DFT results

crystal & space group & system & method & remark & result \\
\hline
SiO2 (amorphous, surface OH: 4.1 nm⁻²) & - & band of the antisymmetric C-H stretch of CH3 bonded to C (2 modes per cell) at the reacting site after the step O-H* + Si(nPr)Cl3 → O-Si(nPr)Cl2* + HCl, 1.5 nm² cell & rev-vdW-DF2 & one small patch, and a learned potential made the glass; the product may have lower forms & average bond length for the stretching mode 1.102 angstrom \\
gallium zinc oxide (amorphous, 1 Ga per 2 Zn) & - & O atom (bonded to 2 Ga and 2 Zn; 3.01 Å from the defect) at an O vacancy holding two H (charge +2; as one H on metal and a hydroxyl; the missing O was bonded to 2 Ga and 1 Zn; nearest metals Ga at 1.8 Å, Ga at 1.9 Å, Zn at 2.3 Å, Zn at 2.7 Å and Zn at 3.6 Å) & HSE06 on r²SCAN geometries & such values missed their lab check; a learned potential made the glass & electric quadrupole coupling constant C_Q of the O-17 nucleus 2.72 MHz \\
the gas-phase oxidative addition W(CO)5 + SiH2Cl2 → W(SiH2Cl)Cl(CO)5 & - & - & transition-state theory with Eckart tunneling on PW6B95-D3(BJ)//ωB97X-D3(BJ) (ωB97X-V for some structures) & the same calculation in ωB97M-V missed its lab check on rates; overstated, as the saddle lies below the reactants; may be far slower at low pressure & log10 k at 100 °C (high-pressure limit, k in cm³ molecule⁻¹ s⁻¹) -14.6; log10 k at 200 °C (high-pressure limit, k in cm³ molecule⁻¹ s⁻¹) -14.7; log10 k at 300 °C (high-pressure limit, k in cm³ molecule⁻¹ s⁻¹) -14.7; log10 k at 400 °C (high-pressure limit, k in cm³ molecule⁻¹ s⁻¹) -14.7 \\
6.25 cat.% Sr-doped tetragonal (P42/nmc) ZrO2 with charge-compensating vacancies on 3.12% of the oxygen sites and the dopants filling consecutive cation planes perpendicular to the c axis of the polar phase & - & stress-free, Zr30Sr2O62 cell & DFT-LDA & the same calculation in r2SCAN+rVV10 missed its lab check; the tetragonal cell is distorted, and is tetragonal only on average & one third of the trace of the static dielectric tensor at fixed strain 30.4; smallest principal static relative permittivity, strain-clamped 27.8; intermediate principal static κ at fixed strain 30.3; highest principal static relative permittivity at constant strain 33.2 \\
gas-phase reaction [BCl2(OiPr)]2 → 2 BCl2(OiPr) & - & - & PBE0-D3(BJ) & not checked against measurements & enthalpy change of dissociation at 298 K 39.6 kJ mol⁻¹; ΔS of reaction at T = 298 K and p = 1 bar 236 J/(mol K) \\
amorphous Al2O3 with 7.2 OH per 100 Å² of surface & - & inhibitor layer of butyltrihydroxysilane (bound by Si(nBu)(OH)3 + OH* → SiC4H11O3* + H2O), 1.11 nm² cell & optB88-vdW//r²SCAN+rVV10 & r2SCAN+rVV10 missed its lab check on layers' densities and losses; one patch of a glass that a learned potential made; sensitive to the site; the slab has a lower form & reaction energy per additional molecule on increasing the coverage from 0 to 0.9 nm⁻² -1.53 eV; reaction energy per additional molecule on increasing the coverage from 0.9 to 1.8 nm⁻² -1.12 eV; reaction energy per additional molecule on increasing the coverage from 1.8 to 2.7 nm⁻² -1.20 eV; reaction energy per additional molecule on increasing the coverage from 2.7 to 3.6 nm⁻² -1.15 eV; reaction energy per additional molecule on increasing the coverage from 3.6 to 4.5 nm⁻² -0.10 eV \\
tungsten disilicide (WSi2) & #139 & C11b structure & r2SCAN meta-GGA & - & Bader charge of W (on the site beside 10 Si) 0.05 e; Bader charge of Si (on the site beside 5 Si and 5 W) -0.03 e \\
a-HfO2 functionalized with OH at 6.7 groups/nm² & - & Cl atom (bonded to Si; accepting an H bond from O; one of 3 alike) of intact adsorbed SiCl4, coverage 0.84 per nm² & r²SCAN on r²SCAN+rVV10 geometries & one small patch, and a learned potential made the glass; at best metastable, as a reacted form is lower & ground-state partial charge on Cl from Bader analysis -0.74 e; final-state partial charge on Cl from Bader analysis, including the charge of the core hole 0.01 e; increase in the adsorbate's Bader electron population with the core hole (an overestimate of the charge transfer) 0.15; highest minus lowest initial-state Cl 2p3/2 core-level shift (CLS) among like atoms 0.25 eV \\
amorphous In-Ga-Zn oxide (In:Ga:Zn = 1:1:2) & - & O atom (bonded to 4 Zn; 3.31 Å from the defect) at an O vacancy holding one H (charge -1; as H on metal; the missing O was bonded to 2 In and 2 Zn; nearest metals Zn at 1.6 Å, In at 1.9 Å, Zn at 2.3 Å, In at 2.8 Å and Zn at 3.5 Å) & r2SCAN meta-GGA & such values missed their lab check; a learned potential made the glass; metals trap two of the electrons, and in HSE06 such forms are almost never as stable as charge +1 & electric quadrupole coupling constant C_Q of the O-17 nucleus 1.91 MHz; ηQ 0.46 \\
L12 Al3Sc(111) / 4 atomic planes of bcc W(110) / L12 Al3Sc(111) junction & - & listed from the bottom up, matched at 3:12:3 surface cells, strained by up to 2.6%, close-packed rows parallel, the two leads aligned & r2SCAN meta-GGA & an idealized interface & interlayer spacing (between the W and the upper Al3Sc) 2.29 Å; minimum W–Al separation between W and the overlying Al3Sc 2.67 angstrom; minimum W–Sc separation between W and the overlying Al3Sc 2.84 angstrom \\
ZnInGaO4 & R3m & vacancy on O's site, ordered model, (3 Ga + 1 Zn)-coordinated O site, charge +2 & r2SCAN meta-GGA & a lower structure may have been missed; this charge state may not be the stable one & vacancy–Ga distance (3 nearest Ga atoms) 2.21 angstrom; vacancy–O distance (3 nearest O atoms) 2.56 angstrom; distance from the vacancy to the nearest Zn atom 2.56 angstrom; distance from the vacancy to the 4th to 6th nearest O atoms 2.60 angstrom \\
ε-TaN(10-11) slab with a layer of F adatoms on its N-terminated surface & - & 1.12 nm² cell & rev-vdW-DF2 & not checked against measurements; the surface itself rearranges & E_f per adsorbate at 14.3 nm⁻² (average, referenced to F2(g)) -4.05 eV \\
amorphous mixed oxide of indium, gallium and zinc in the atomic proportions 1:3:2 & - & Ga atom (bonded to 4 O at 1.80 to 1.88 Å) (the higher in coupling of 2 such), defect-free, quenched sample 4 & r²SCAN with semicore states & such values missed their lab check; a learned potential made the glass & nuclear quadrupole coupling constant C_Q of ⁷¹Ga 18.4 MHz \\
CH3CHCHCH2 on Rh(111) & - & - & rev-vdW-DF2 & - & net Bader charge of the adsorbate -0.06 e; ΔΦ (after minus before adsorption) at one adsorbate per 1.01 nm² -0.78 eV; highest-frequency harmonic mode of the adsorbate 3042 cm⁻¹ \\
gallium zinc oxide (amorphous, 1 Ga per 5 Zn) & - & O atom (bonded to 1 Ga and 2 Zn; 3.76 Å from the defect) at interstitial H (charge -1; as H on metal; nearest metals Zn at 1.6 Å, Zn at 1.7 Å, Zn at 3.2 Å, Zn at 3.2 Å and Zn at 3.2 Å) & HSE06 on r²SCAN geometries & such values missed their lab check; a learned potential made the glass; usually not the lowest form at this charge & electric quadrupole coupling constant C_Q of the O-17 nucleus 4.83 MHz \\
aqueous cleavage of the Si-Si bond of SiH(OH)-SiH2 in the ring SiH(OH)(SiH2)3 (a cluster model of amorphous silicon) by OH⁻ & - & 3 further explicit waters, etchant at 1 mol/L, associative path & ωB97M-V/SMD//B3LYP-D4 & this method missed its lab check & Gibbs energy change ΔG for forming the prereaction complex from the separated reactants at 25 °C -17.5 kJ mol⁻¹; ΔG of TS1 for Si-O bond formation at 25 °C with respect to the separate reactants 30.1 kJ mol⁻¹; Gibbs free energy at 25 °C of adduct intermediate Int1 referenced to the infinitely separated reactants -9.1 kJ mol⁻¹; free energy of the Si–Si cleavage transition state TS2 at 25 °C relative to the reactants at infinite separation -7.5 kJ mol⁻¹; G(INT2) − G(separated reactants) at 25 °C (bond broken, new group on the center) -63.8 kJ mol⁻¹; ΔG‡ of TS3 (step with 2 H transfers) with respect to the separated reactants at 25 °C -42.2 kJ mol⁻¹ \\
scission of surface-bound CHCHCCHCH into surface-bound CHCHC and C2H2 on the Al termination of θ-CuAl2(001) & - & - & r²SCAN+rVV10//rev-vdW-DF2 & the same calculation in rev-vdW-DF2 missed its lab check; a much lower path may exist & activation energy (Ea) relative to the adsorbed reactant state 1.45 eV \\
dissociative electron attachment to gas-phase SiHFBrI yielding SiHFBr⁻ + I & - & - & CCSD(T)//ωB97X-D3(BJ) & not checked against measurements & thermochemical threshold at 0 K 0.97 eV \\
pristine TiN(100) & - & surface Ti atom (bonded to 5 N, and to C of the adsorbate; level with the adsorbate-free surface's top heavy atom) beside intact adsorbed acetone, coverage 0.86 per nm² & PBEsol ΔSCF on r²SCAN+rVV10 geometries & its lab check passed, but had no case like this; its calibration, in a metal, may not carry over & titanium 2p3/2 electron binding energy below the Fermi level after calibration against a single experimental peak 454.87 eV \\
clean Si(001)-2×1 at an in-plane strain of +3.0% & - & reaction N (adatom) + Si (top layer) → N (top layer) + Si (adatom) (an adatom's exchange into the top layer), 2.51 nm² cell & transition-state theory on HSE06-D3(BJ)//r²SCAN+rVV10 & not checked against measurements; a bare dimer is flat rather than buckled in some state; its electronic state is in doubt; on this stretched face a flat dimer may be lower & log10 k (k in s⁻¹) at 400 °C 3.7; log10 k (k in s⁻¹) at 600 °C 5.8; log10 k (k in s⁻¹) at 800 °C 7.2; log10 k (k in s⁻¹) at 1000 °C 8.1 \\
isolated neutral Al–Al diatomic system & - & lowest electronic state found, head-on collision, by centre-of-mass energy & scalar-relativistic ωB97M-V & not checked against measurements & classical turning point at 1000 eV 0.367 angstrom; classical turning point at 3000 eV 0.2257 angstrom \\
O vacancy with added N near the amorphous Al2O3/amorphous InGa3Zn2O8 interface & - & 0.8 Å into the amorphous InGa3Zn2O8 from interface 2 & HSE06 hybrid DFT & one site in one model; a metastable level; includes a wider rearrangement of the stack; this method missed its lab check & E(+2/+1) − EV, with EV of amorphous InGa3Zn2O8 1.14 eV \\
gas-phase dissociative ionization e⁻ + iPr-amd → (CH3)2CHNCNCH(CH3)2 + CH3⁺ + 2 e⁻ & - & parent molecule: the neutral radical of the N,N'-diisopropylacetamidinato ligand & ωB97M-V//ωB97X-D3(BJ) & not checked against measurements & thermochemical threshold at 0 K 10.82 eV \\
reaction BClBr(g) → BBr(g) + Cl(g) & - & - & PBE0-D3(BJ)//ωB97X-D3(BJ) & not checked against measurements & bond cleavage energy at 0 K 3.85 eV \\
the aqueous cleavage of the Ge-O bond of GeCl(OH)2-OGeH3 (a cluster model of GeO2) by HF with H3O⁺ & - & 3 further explicit waters, etchant at 1 mol/L, its parts already together, associative path & ωB97M-V/SMD//B3LYP-D4 & this method missed its lab check; in ωB97M-V/SMD it lies below a neighboring minimum, so is no barrier from that side & relative Gibbs energy of TS2 (hydrogen transfer, 25 °C, separated reactants as zero) 14.4 kJ mol⁻¹ \\
gaseous PtI2 & - & 10 Pa in 100 Pa of N2 & unimolecular rate theory on ωB97M-V//PBE0-D3(BJ) & this method missed its lab check on main-group rates; spin-orbit coupling is treated only roughly; the program warned about an electronic state & common logarithm of the upper bound to the total one-step unimolecular thermal decomposition rate in s⁻¹ at 100 °C -17.6; common logarithm of the upper bound to the total one-step unimolecular thermal decomposition rate in s⁻¹ at 200 °C -11.8; common logarithm of the upper bound to the total one-step unimolecular thermal decomposition rate in s⁻¹ at 300 °C -8.0; common logarithm of the upper bound to the total one-step unimolecular thermal decomposition rate in s⁻¹ at 400 °C -5.5; lower-limit temperature for total one-step unimolecular decomposition at 0.01 s⁻¹ 610 °C \\
rutile titanium dioxide & #136 & point defect Mn_i & r2SCAN meta-GGA & this charge state isn't settled & nearest-neighbour distance dNN of Mn (neighbour: O), charge +3 1.82 angstrom \\
the aqueous cleavage of the Si-N bond of Si(NH2)2F-NHSiH3 (a cluster model of silicon nitride) by acid hydrolysis with H3O⁺ & - & 3 further explicit waters, etchant at 1 mol/L, associative path & ωB97M-V/SMD//B3LYP-D4 & this method missed its lab check & ΔEel(separated reactants → reactant complex) -65.7 kJ mol⁻¹; electronic energy of transition state 1 (silicon–oxygen bond formation) referenced to the infinitely separated reactants -59.3 kJ mol⁻¹; relative electronic energy of the first intermediate (adduct, separated reactants = 0) -90.3 kJ mol⁻¹; second-step (H transfer) transition-state electronic energy relative to the reactants at infinite separation -82.0 kJ mol⁻¹; INT2 (adduct) electronic energy relative to infinitely separated reactants -98.1 kJ mol⁻¹; ΔEel for separated reactants → TS3 (2 H transferred) -97.5 kJ mol⁻¹ \\
4H-silicon carbide & - & point defect Au_Si, on the hexagonal site of Si, net spin 3 μB at charge 0 and 2 μB at charge -1 & r2SCAN meta-GGA & from an extrapolated curve; such barriers missed their lab check, and real ones can be far lower & classical electron trapping barrier from configuration-coordinate potential energy curves, defect charge 0 before capture 1.22 eV \\
gas-phase oxidative addition of CH3CH2I to PtCl2(CO)2 to form Pt(C2H5)Cl2I(CO)2 & - & - & ωB97X-D3(BJ) & - & molar reaction entropy ΔrS at T = 298 K and p = 1 bar -168.7 J/(mol K); ΔZPVE from reactants to products 2.4 kJ mol⁻¹ \\
polar orthorhombic (Pca21) ZrO2 with Gd on 6.25% of the cation sites and compensating vacancies on 1.56% of the O sites & - & (111) film at +1% biaxial strain, one quasi-random Zr30Gd2O63 cell, single domain, axis 1 the long one and 3 along the polarization as counted from fluorite & r2SCAN meta-GGA & not checked against measurements & elastic stiffness C11 307 GPa; elastic stiffness C22 367 GPa; elastic stiffness C33 374 GPa; elastic stiffness C23 124 GPa; elastic stiffness C13 92 GPa; elastic stiffness C12 119 GPa \\
free-standing fluorite-type CeO2 (Fm-3m) nanosheet with (100) faces and 6 cation layers & - & bare & r²SCAN+rVV10 & this method missed its lab check & percent change in the distance between cation planes 1 and 2 with respect to the bulk (counting inward from each surface and averaging the two) 1.3 %; percent change in the distance between cation planes 2 and 3 with respect to the bulk (counting inward from each surface and averaging the two) 0.4 %; percent change in the distance between cation planes 3 and 4 with respect to the bulk (counting inward from each surface and averaging the two) 0.2 % \\